DFT results

| formula | space group | case | method | remark | result |
|---|---|---|---|---|---|
| Ag2InBi3 | Amm2, no. 38 | +1% biaxial strain in the (001) plane | r2SCAN meta-GGA | - | a-axis lattice constant 3.481 Å; lattice constant b 5.146 Å; cell parameter along the c axis 17.97 Å; density ρ 9.880 g/cm³; mean nearest-neighbour (NN) spacing 2.997 Å; distance from bismuth to the closest atom in its first coordination shell 3.026 Å |
| Ge4SSe2Te | P4/mmm, no. 123 | - | r2SCAN meta-GGA | - | a-axis lattice constant 4.020 Å; cell parameter along the c axis 11.28 Å; density ρ 5.540 g/cm³; mean nearest-neighbour (NN) spacing 2.748 Å |
| CrCoPt6 | P4mm, no. 99 | - | r2SCAN meta-GGA | - | a-axis lattice constant 3.886 Å; density ρ 18.14 g/cm³; mean nearest-neighbour (NN) spacing 2.736 Å; distance from chromium to the closest atom in its first coordination shell 2.748 Å; distance from chromium to the furthest atom in its first coordination sphere 2.762 Å |
| Mn14FeGa | Amm2, no. 38 | - | DFT (PBEsol) | doubtful | a-axis lattice constant 8.007 Å; lattice constant b 4.910 Å; cell parameter along the c axis 8.582 Å; density ρ 8.807 g/cm³; mean nearest-neighbour (NN) spacing 2.390 Å |
| Y4SeTe5 | C2/m | +2.4% biaxial strain in the (010) plane | r2SCAN meta-GGA | - | a-axis lattice constant 19.28 Å; lattice constant b 4.259 Å; cell parameter along the c axis 8.888 Å; density ρ 5.031 g/cm³; mean nearest-neighbour (NN) spacing 3.018 Å; distance from selenium to the closest atom in its first coordination shell 3.071 Å |
| In3Sb2As | I4/mmm, no. 139 | -0.8% uniaxial strain along [110] | r2SCAN meta-GGA | - | a-axis lattice constant 4.209 Å; cell parameter along the c axis 17.91 Å; density ρ 6.937 g/cm³; mean nearest-neighbour (NN) spacing 2.890 Å; distance from indium to the closest atom in its first coordination shell 2.815 Å; distance from indium to the furthest atom in its first coordination sphere 3.139 Å |
| C14H18Ag2Cl4N2 | C2/m, no. 12 | +1.5% biaxial strain in the (001) plane | HSE06+D3 | - | a-axis lattice constant 18.02 Å; lattice constant b 6.904 Å; cell parameter along the c axis 8.086 Å; density ρ 2.010 g/cm³; mean nearest-neighbour (NN) spacing 1.303 Å; distance from nitrogen to the closest atom in its first coordination shell 1.345 Å |
| LaY2B6 | R-3m | +1% biaxial strain in the (0001) plane | r2SCAN meta-GGA | - | a-axis lattice constant 5.852 Å; cell parameter along the c axis 11.92 Å; density ρ 5.379 g/cm³; mean nearest-neighbour (NN) spacing 2.132 Å; distance from yttrium to the closest atom in its first coordination shell 2.758 Å; distance from yttrium to the furthest atom in its first coordination sphere 2.771 Å |